compound  symmetry  case  functional  result
indium lead antimonide (InPbSb)  P6_3mc  biaxially strained by -3% in the (0001) plane  r²SCAN  average DOS within approximately ±0.2 eV of the Fermi level 0.369 states/eV per atom; energy relative to the unstrained structure 11.81 meV per atom; ⟨σ∥⟩ (tension positive) -2.100 GPa
PbZnSSe  R-3m  -  AM05  average DOS within approximately ±0.2 eV of the Fermi level 0.021 states/eV per atom